## calcium fluoride (space group Fm-3m, cubic), Ni interstitial migration, path: the lowest for long-range travel, charge 0
HSE results
remark: not checked against measurements
lowest principal value of the saddle's elastic dipole less the ground state's orientation average (positive if it expands the crystal): -8.3 eV
middle principal value of the saddle's elastic dipole less the ground state's orientation average (positive if it expands the crystal): -5.5 eV
highest principal value of the saddle's elastic dipole less the ground state's orientation average (positive if it expands the crystal): -3.0 eV

## α-quartz germanium dioxide (space group P3121, trigonal), Sn interstitial migration, path: the lowest for long-range travel along one line, charge +4
r²SCAN results
remark: depends on the cell's size; a rival form or path lies close; not checked against measurements
lowest principal value of the saddle's elastic dipole less the ground state's orientation average (positive if it expands the crystal): -4.5 eV
middle principal value of the saddle's elastic dipole less the ground state's orientation average (positive if it expands the crystal): 2.8 eV
highest principal value of the saddle's elastic dipole less the ground state's orientation average (positive if it expands the crystal): 4.9 eV

## bixbyite yttrium oxide, Pd interstitial migration, path: the lowest for long-range travel, charge 0
r²SCAN results
remark: a rival form or path lies close; not checked against measurements
lowest principal value of the saddle's elastic dipole less the ground state's orientation average (positive if it expands the crystal): -6.2 eV
middle principal value of the saddle's elastic dipole less the ground state's orientation average (positive if it expands the crystal): -3.1 eV
highest principal value of the saddle's elastic dipole less the ground state's orientation average (positive if it expands the crystal): -1.4 eV